Task: estimate the HSE06 result for an O vacancy with 2 N in place of 2 O beside it near the interface of monoclinic HfO2(001) on amorphous SiO2 (0.7 Å into the monoclinic HfO2 from interface 1) (remark: one site in one model).
Answer: net spin magnetic moment in charge state +1 1 Bohr magnetons and largest atomic Hirshfeld spin population, on N, charge state +1 0.72 Bohr magnetons

Q: What does r2SCAN give for an O atom (bonded to 2 Ga and 1 Zn; 3.57 Å from the defect) at interstitial H (charge -1; as H on metal; nearest metals Zn at 1.6 Å, Zn at 1.8 Å, Zn at 2.6 Å, Ga at 2.9 Å and Ga at 3.4 Å) in amorphous In-Ga-Zn-O (In:Ga:Zn = 1:3:6) (remark: not checked against measurements; a learned potential made the glass; usually not the lowest form at this charge; includes a lasting rearrangement of the glass; without the cell's charged background, about 0.2 eV higher per unit of positive charge; with the core hole its sign may differ)?
A: The initial-state chemical shift of the O 1s binding energy from its mean in the defect-free film is -0.02 eV and the O 1s binding energy shift in the initial-state approximation, relative to the same atom without the defect is 0.09 eV.

Task: estimate the HSE06 result for Zr on Si's site near the interface of orthorhombic Hf0.5Zr0.5O2(100) on amorphous SiO2 (1.1 Å into the amorphous SiO2 from interface 1, at a site bonded to 4 O) (remark: one site in one model; a metastable level; this method missed its lab check).
Answer: ε(+1/0) above the valence band of orthorhombic-phase Hf0.5Zr0.5O2 0.73 eV, ε(+1/0) below the CBM of orthorhombic Hf0.5Zr0.5O2 4.84 eV, +1/0 trap level above the valence band edge of amorphous SiO2 1.27 eV and separation between the amorphous SiO2 conduction-band edge and the +1/0 trap level, E_C − E_t 6.20 eV

Q: What does r2SCAN+rVV10//rev-vdW-DF2 give for Al(N(CH3)2)(EtCp) adsorbed on Al/Ru-terminated RuAl(110) (remark: the same calculation in rev-vdW-DF2 missed its lab check; an adsorbate's ring lies on the surface, and has nearly left its metal; some starts fell apart, so it may be short-lived; the slab's lower magnetic state isn't used)?
A: The formation energy referenced to solid Al and gas-phase CH4, NH3 and H2 is 6.36 eV.

Task: estimate the harmonic transition-state theory on rev-vdW-DF2 result for the reaction SiH3CH3* → CH3* + SiH3* on Mo/Si-terminated tetragonal MoSi2(110) (remark: this method missed its lab check on barriers).
Answer: log10(k_f/s⁻¹) at 200 °C -0.1, log10(k_f/s⁻¹) at 300 °C 2.0, log10(k_f/s⁻¹) at 400 °C 3.5, log10 of the reverse rate constant in s⁻¹ at 300 °C, per site at unit coverages 7.5 and common logarithm of the reaction probability per molecule striking the surface from the gas at 300 °C -2.0

Task: estimate the B2GP-PLYP-D3(BJ)//ωB97X-D3(BJ) result for the gas-phase dissociative ionization e⁻ + ReO(NMe2) → ReO + NMe2⁺ (rearranged) + 2 e⁻ (remark: not checked against measurements; a ground state's spin is unsure; lacks the spin-orbit correction).
Answer: reaction threshold energy from thermochemistry at 0 K 9.84 eV

Task: estimate the r2SCAN on r2SCAN+rVV10 geometries result for a surface Ga atom (bonded to 3 O, and to Cl of the adsorbate; 0.1 Å above the adsorbate-free surface's top heavy atom; Ga-O 1.77 to 1.91 Å, Ga-adsorbate Cl 2.31 Å; one of 2 alike) beside reacted HfCl4 (split into Cl3Hf (on Ga and O) and Cl (on Ga)) on bare (010) face of beta-Ga2O3 (coverage 0.73 per nm²) (remark: the surface is metastable, as it has a lower form; other products may be lower).
Answer: ground-state Bader charge of Ga 1.84 e and Q_Bader of Ga (final state, incl. core-hole charge) 2.19 e

Task: estimate the harmonic transition-state theory on RPBE//rev-vdW-DF2 result for the reaction Ru(PhEt)(chd)* → Ru(PhEt)* + chd* on Ru(10-15) precovered with 5.9 NH per nm² (1.69 nm² cell, PhEt: ethylbenzene, chd: 1,3-cyclohexadiene) (remark: the layer rearranges into a higher form than its reference, and a lower one may exist; the search may have missed a lower arrangement of the layer; no saddle, as the path falls straight to the products; may be too fast, as any rise to the separated fragments isn't counted).
Answer: log10 of the reactive sticking coefficient at 300 °C, neglecting site blocking by the layer -12.1